First-principles data

compound	symmetry	case	theory	remark	result
alpha-quartz SiO₂	-	(B_Si + Al_Si) complex, charge -1, spin 1/2, about C1 symmetry, nucleus: B with 4 O at 1.43 to 1.53 Å, part of the defect, 1.53 Å from the atom with the most spin	r2SCAN on HSE06 geometries	HSE06, which gave the structure, may spread the hole too far	e²qQ/h for ¹¹B 0.86 MHz; ∫(ρ↑ − ρ↓) dV over the atom's Voronoi cell -0.016 electrons
h-BN	P6₃/mmc	point defect V_B, at the measured lattice, charge -2, spin 1/2, about Cs symmetry, nucleus: B with 3 N at 1.43 to 1.45 Å, 3.78 Å from the atom with the most spin, mean of 2 alike	HSE06 hybrid DFT	-	e²qQ/h for ¹¹B 3.70 MHz; nuclear quadrupole coupling asymmetry η 0.10; ∫(ρ↑ − ρ↓) dV over the atom's Voronoi cell 0.002 electrons; spin-up minus spin-down p occupation in the atom's PAW sphere 0.001 electrons
4H-SiC	P63mc	B on Si's site next to a vacancy of C, 4H polytype, charge 0, spin 1/2, on the hexagonal site of C and the quasi-cubic site of Si, about Cs symmetry, nucleus: B with 3 C at 1.63 to 1.64 Å, part of the defect, 3.54 Å from the atom with the most spin	r2SCAN on HSE06 geometries	-	e²qQ/h for ¹¹B 4.04 MHz; ∫(ρ↑ − ρ↓) dV over the atom's Voronoi cell 0.003 electrons
GaN	-	(V_Ga + B_Ga) complex, charge -1, spin 1, about C1 symmetry, nucleus: B with 4 N at 1.60 to 1.66 Å, part of the defect, 1.6 Å from the atom with the most spin	r2SCAN on HSE06 geometries	-	e²qQ/h for ¹¹B -0.27 MHz; ∫(ρ↑ − ρ↓) dV over the atom's Voronoi cell -0.015 electrons
beta-Si3N4	P63/m	B on Si's site next to a vacancy of N, charge -1, spin 1/2, on the N site with 3 Si at a mean 1.73 Å, about Cs symmetry, nucleus: B with 3 N at 1.47 to 1.50 Å, part of the defect, 3.37 Å from the atom with the most spin	r2SCAN on HSE06 geometries	this charge is never the stable one	e²qQ/h for ¹¹B 3.36 MHz; ∫(ρ↑ − ρ↓) dV over the atom's Voronoi cell 0.010 electrons
monoclinic HfO₂	-	point defect Bᵢ, charge -2, spin 1/2, about C1 symmetry, nucleus: B with 1 O at 1.48 Å and 5 Hf at 2.26 to 2.83 Å, part of the defect and with the most spin	r2SCAN on HSE06 geometries	this charge is never the stable one	e²qQ/h for ¹¹B -2.32 MHz; ∫(ρ↑ − ρ↓) dV over the atom's Voronoi cell 0.441 electrons
AlN	-	point defect B_Al, charge +1, spin 1/2, about Cs symmetry, nucleus: B with 3 N at 1.53 Å, part of the defect, 2.7 Å from the atom with the most spin	HSE06 hybrid DFT	-	e²qQ/h for ¹¹B 3.72 MHz; nuclear quadrupole coupling asymmetry η 0.00; ∫(ρ↑ − ρ↓) dV over the atom's Voronoi cell 0.002 electrons; spin-up minus spin-down p occupation in the atom's PAW sphere -0.005 electrons
Si	-	(S_Si + B_Si) complex, charge 0, spin 1/2, about C3v symmetry, nucleus: B with 3 Si at 2.02 Å, part of the defect and with the most spin	r2SCAN on HSE06 geometries	probably depends on the cell's size	e²qQ/h for ¹¹B 3.06 MHz; ∫(ρ↑ − ρ↓) dV over the atom's Voronoi cell 0.285 electrons
MgO	-	point defect B_Mg, charge 0, spin 1/2, about C3v symmetry, nucleus: B with 3 O at 1.53 Å and 3 Mg at 2.53 Å, part of the defect and with the most spin	HSE06 hybrid DFT	-	e²qQ/h for ¹¹B -1.51 MHz; nuclear quadrupole coupling asymmetry η 0.00; ∫(ρ↑ − ρ↓) dV over the atom's Voronoi cell 0.664 electrons; site-projected net spin of s character (PAW sphere) 0.132 electrons; spin-up minus spin-down p occupation in the atom's PAW sphere 0.277 electrons